Computed values

Crystal  Case  Method  Remark  Result
amorphous ternary oxide containing indium and zinc in a mole ratio of 1 to 3  Zn atom (bonded to 5 O at 1.94 to 2.47 Å), pristine structure from quench run 3  HSE06 on r2SCAN geometries  such values missed their lab check; a learned potential made the glass  ⁶⁷Zn C_Q -16.1 MHz
reaction SiBr2N(CH3)2* → SiBrN(CH3)2* + Br* on Si-terminated ZrSi2(021) (axes c < a < b)  -  rev-vdW-DF2  this method missed its lab check; no saddle, as the path falls straight to the products  maximum energy along the proposed reaction path, relative to the adsorbed reactant 0.01 eV
SiI4 adsorbed on Ru(0001), with a quarter layer of O in hcp hollows (2×2)  coverage 0.99 per nm², intact  r2SCAN+rVV10  at best metastable, as a reacted form is lower in r2SCAN+rVV10  E_def(surface) 0.43 eV; adsorbate deformation energy 1.61 eV; adsorbate-surface interaction energy E_int at the adsorbed geometry -5.34 eV; non-local dispersion part of the adsorption energy -1.04 eV; change in zero-point vibrational energy on adsorption 0.01 eV; maximum adsorbate vibrational wavenumber (harmonic approximation) 696 cm⁻¹
clean (001) surface of silicon with 2×1 periodicity  neutral Ga atom on Si's site, 2.36 nm² supercell  r2SCAN+rVV10  this method missed its lab check; includes a rearrangement of the surface; may include the trapping of the dopant's carrier  energy change on moving the atom from the ninth to the fourth layer, beneath a dimer row -0.29 eV